At the rSCAN level, ZrMoGe2Sb2 in P4mm, tetragonal shows an energy of formation of -0.3 eV/atom.

At the HSEsol level, AuAgIn2 in Pm, monoclinic shows a volume of 20 Å³/atom.

According to DFT-PBEsol, CsNaSn2O3 in C2 has a static permittivity of 8.

According to DFT-r2SCAN, GaVO4 in Cmcm, orthorhombic (remark: doubtful) has a mean electron mass of 3.37 m_e.

According to DFT-r2SCAN, RuPt7 in Fm-3m has an electron-phonon coupling constant λ of 0.571 and an electrons' mean free path at 300 K of 2.909 nm.

According to DFT-PBEsol, YScB4 in Pmma (2 + 2 superlattice) has an elastic Debye temperature of 913.4 K.

At the PET-MAD-S 1.6 (machine-learned potential) level, AlSe in Fm-3m, cubic (remark: without LO-TO splitting) shows a top optical phonon of 133 cm-1.

According to DFT-PBEsol, BiFeB2O6 in R-3, rhombohedral (remark: not the ground state) has an elastic Debye temperature of 488.7 K.

At the DFT-PBEsol level, Fr2CsCuF6 in Fm-3m, cubic (using the Fr2CsAgF6 cell parameters) shows a net moment of 0.2 μB/atom.

At the DFT-r2SCAN level, Cd5S4Se in R3m, rhombohedral (remark: doubtful) shows a static permittivity of 9.

At the DFT-PBEsol level, Ga2NAs in P3m1, trigonal ((11-20) plane strained biaxially by +0.5%) shows an energy relative to the unstrained cell of 0.237 meV/atom and a mean in-plane stress, positive in tension of 0.755 GPa.

At the SevenNet-0 (machine-learned potential) level, Bi3O4Br in P4/mmm, tetragonal shows a lowest optical phonon at the zone centre (negative if imaginary) of 41.69 cm⁻¹.

According to HSE06+BSE, Rb2CdF2I2 in I4/mmm, tetragonal has a binding energy of the lowest direct exciton of 0.692 eV, an energy of the lowest bright exciton of 3.027 eV and a refractive index at 589 nm with excitons of 1.982.

At the DFT-r2SCAN level, Al5Sb3As2 in Cm (remark: without LO-TO splitting) shows a top optical phonon of 347 cm-1.

According to PET-OMat-S (machine-learned potential), BaMgSb in I4/mmm has a shear modulus (Hill average) of 16.01 GPa, a Young's modulus (Hill average) of 40.81 GPa, an elastic constant C11 of 56.22 GPa, an elastic constant C12 of 32.08 GPa, an elastic constant C13 of 10.92 GPa and an elastic constant C33 of 54.59 GPa.

At the MS0 level, Mg2YPt2 in I4/mmm, tetragonal shows a volume of 20 Å³/atom.

At the GFN1-xTB (tight binding) level, SiGe in P-3m1, trigonal ((0001) plane strained biaxially by -1.5%) shows a calculated band gap of 0.0 eV. As measured, Si0.5Ge0.5 (alloy, amorphous) has an optical gap of 1.43 eV (film, hydrogenated a-Si,Ge:H, about 50 at.% Ge, magnetron sputtered, Tauc plot).

At the DFT-HSE06 level, NiGaAs in P4/nmm, tetragonal shows a volume of 15 Å³/atom.

According to evGW0@r²SCAN, Na8Se3S in Pm-3m, cubic has a calculated band gap of 4.1 eV.

At the DFT-r2SCAN level, Sc2Ag3 in I4/mmm, tetragonal (external pressure of 7.5 GPa) shows a change in volume of -6.617 %.

At the DFT-HSE06 level, CdZnSi2As4 in I-4, tetragonal ((100) plane strained biaxially by +1%) shows a calculated band gap of 1.6 eV.

At the DFT-r2SCAN level, Y2RuTe in R-3m, rhombohedral shows a volume of 26 Å³/atom.

According to r²SCAN+rVV10+SOC, Cd3HgS2Se2 in R3m, rhombohedral (biaxially strained by +3% in the (10-10) plane, cell otherwise fixed) has a calculated band gap of 0.3 eV.

According to PET-OMat-S (machine-learned potential), Fe2CoPtNi2 in P4mm (remark: without LO-TO splitting) has a top optical phonon of 267 cm-1.